First-principles data

Zn$_8$S$_5$Se$_2$Te (P3m1), -0.75% biaxial strain in the (0001) plane
functional: r2SCAN meta-GGA
onset of strong absorption (10 per μm): 3.555 eV
reflectance at 589 nm: 20.68 %
refractive index at 589 nm: 2.668
extinction coefficient at 589 nm: 0.023
refractive index at 193 nm: 2.485
extinction coefficient at 193 nm: 2.293

Hf2MnFeIr2Al2 (P-4m2)
functional: rVV10
volume: 15 Å³ per atom

CaMgO$_4$ (P-1), P-1 order with 58% unlike pairs
functional: r2SCAN meta-GGA
energy of formation: -2.0 eV per atom

HfV$_2$TiN$_2$ (Pm)
functional: DFT (PBEsol)
remark: doubtful: the cell's symmetry or starting geometry may have kept it from a lower structure
energy of formation: -1.2 eV per atom

A15 Nb$_3$Sn, -2% biaxial strain in the (110) plane
functional: HSE06 hybrid DFT
energy relative to the unstrained cell: -0.638 meV/atom
mean in-plane stress, positive in tension: -4.095 GPa

PdS$_6$Br$_2$ (P-1)
functional: rev-vdW-DF2
calculated smallest direct gap: 0.945 eV

HfSnGe$_2$O$_8$ (C2/m)
functional: DFT (PBEsol)
transverse speed of sound in a polycrystal: 3.887 km/s
elastic Debye temperature: 582.6 K

SrMg2Ir4Si4 (I-42m), at 2.5 GPa
functional: r2SCAN meta-GGA
volume: 18 Å³ per atom

Pb$_3$Zn$_2$S$_5$ (I-4m2)
functional: LAK
energy of formation: -0.7 eV per atom

CoHfF$_6$ (R-3)
functional: PET-OMat-S (machine-learned potential)
lowest optical phonon at the zone centre (negative if imaginary): 36.73 cm⁻¹

AgAlO$_2$ (Pna2$_1$), +1.5% uniaxial strain along [010]
functional: r2SCAN meta-GGA
calculated smallest direct gap: 1.479 eV

AlB$_2$N$_2$Sb (Imm2)
functional: mTASK
density of states within about 0.2 eV of the Fermi level: 0.153 states/eV per atom

HfTiIn4Al6 (I-42m)
functional: PBEsol+DMFT
largest lasting moment of a d shell in the paramagnet: 0.162 μB
largest instantaneous moment of a d shell: 1.686 μB
mass enhancement of the quasiparticles: 1.050

V$_3$PtB$_4$ (Pmmm), -3% biaxial strain in the (001) plane
functional: r2SCAN meta-GGA
density of states within about 0.2 eV of the Fermi level: 0.739 states/eV per atom
energy relative to the unstrained cell: 19.28 meV/atom
mean in-plane stress, positive in tension: -10.06 GPa

HfSnVS$_6$ (P312)
functional: PET-OMat-S (machine-learned potential)
remark: doubtful: it includes the strain energy of another functional's geometry
energy of formation: -0.8 eV per atom

Ta$_3$W$_3$Ti$_2$ (Immm), at 16 GPa
functional: DFT (PBEsol)
density of states within about 0.2 eV of the Fermi level: 1.014 states/eV per atom

C$_4$H$_9$NSe$_3$ (P2$_1$2$_1$2$_1$)
functional: DD-PBE0
calculated band gap: 2.8 eV

Ir$_2$Rh$_4$Al$_3$Ga$_3$ (Pmmm), +2.4% uniaxial strain along [100], other dimensions held
functional: HSE06 hybrid DFT
energy relative to the unstrained cell: 8.361 meV/atom
uniaxial stress, positive in tension: 7.432 GPa

V$_4$Cr (R-3m)
functional: MACE-MPA-0 (machine-learned potential)
volume: 13 Å³ per atom

Pb$_2$Sn$_2$MgCdS$_6$ (C2)
functional: r2SCAN meta-GGA
density: 5.749 g/cm³
mean distance to the nearest neighbour: 2.717 Å
lattice constant a: 7.038 Å
lattice constant b: 12.27 Å
lattice constant c: 7.032 Å
β of the conventional cell: 111.0 °

Au$_4$CuGa (Cmmm)
functional: r2SCAN meta-GGA
elastic Debye temperature: 154.3 K

ordered NbSe$_{0.5}$S$_{0.5}$ (Cm), +2% biaxial strain in the (001) plane
functional: r2SCAN meta-GGA
volume: 17 Å³ per atom

LiAg$_2$Cl$_3$ (Cmcm)
functional: DFT (PBEsol)
remark: doubtful: it relaxed to a cell whose proportions differ from the given one's by over 8%
Poisson's ratio (Hill average): 0.421
longitudinal speed of sound in a polycrystal: 3.506 km/s
transverse speed of sound in a polycrystal: 1.296 km/s
elastic Debye temperature: 163.4 K

CuGaSnSe$_4$ (I-4), -2% biaxial strain in the (001) plane
functional: r2SCAN meta-GGA
calculated smallest direct gap: 0.707 eV

TiFeGe (P6$_3$/mmc)
functional: SCAN+rVV10
density of states within about 0.2 eV of the Fermi level: 0.756 states/eV per atom

Pt$_3$Cu$_4$ (R3m), +1.5% biaxial strain in the (10-10) plane
functional: EAM (force field)
volume: 13 Å³ per atom

perovskite KTaO$_3$, -0.5% biaxial strain in the (110) plane
functional: HSE06 hybrid DFT
remark: doubtful
hole mass (harmonic mean over directions): 1.421 m_e

CaGd$_3$Cd$_{12}$ (P-6m2)
functional: HSE06 hybrid DFT
net moment: 1.4 μB per atom

NaLiLuSbS4 (P2/m)
functional: revTPSS
remark: doubtful
mean electron mass: 0.40 electron masses

AlB$_4$N$_5$ (I-4m2)
functional: HSE06 hybrid DFT
calculated band gap: 4.6 eV

InGeBi (Cm)
functional: optB86b-vdW
remark: doubtful: it includes the strain energy of another functional's geometry
energy of formation: 0.1 eV per atom

Mg4Zn3O7 (R-3m)
functional: mBJ
mean electron mass: 0.46 electron masses